DFT-HSE06 gives Li3BiO4 (lithium bismuth oxide) (space group #136) a computed band gap of 2.72 eV. DFT-HSE06 gives Ga2GeSe4 (space group #4) a computed band gap of 1.88 eV. DFT-HSE06 predicts that K2BeSiS4 (space group P2/c) has a computed band gap of 4.11 eV. r2SCAN+rVV10 predicts that BaZnGeO (space group #129) has a computed band gap of 0.00 eV. DFT-r2SCAN predicts that GdAg4Ir3(SO4)8 (space group #12) has a computed band gap of 2.04 eV. DFT-r2SCAN gives NaAlSe2 (sodium aluminum selenide) (space group #9) a computed band gap of 2.97 eV. Measurements on ZnSiP2 (I-42d) find a band gap of 2.15 eV (chalcopyrite, single crystal, 77 K, pseudodirect, lowest of three valence bands, polarized optical absorption). DD-r2SCANH with spin-orbit coupling predicts that chalcopyrite-type ZnSiP2 has a computed band gap of 2.06 eV. In the lab, Ca2SnS4 (orthorhombic) shows a band gap of 2.32 eV. DFT-HSE06 gives Ca2SnS4 (calcium tin sulfide) (space group #62) a computed band gap of 3.44 eV. r2SCAN+U gives Sr39CaLaCu15O64 (space group P1) a computed band gap of 0.82 eV. DFT-r2SCAN gives the Ba-Ni-Ga compound BaNi5Ga3 (space group #65) a computed band gap of 0.00 eV. DFT-r2SCAN gives LiSrSb (space group P63/mmc) a computed band gap of 1.21 eV. DFT-HSE06 gives GeSeS (space group I212121) a computed band gap of 2.72 eV. DD-r2SCANH with spin-orbit coupling gives ordered Mg0.8Cd0.2Te (space group #82) a computed band gap of 3.29 eV. r2SCAN+rVV10 gives BN2S2OF7 (space group P21/m) a computed band gap of 6.20 eV. DFT-r2SCAN predicts that Cu4TeSe (space group P3m1) has a computed band gap of 0.00 eV. DFT-r2SCAN predicts that ordered Hg0.5Cd0.25Zn0.25S (space group #115) has a computed band gap of 0.44 eV.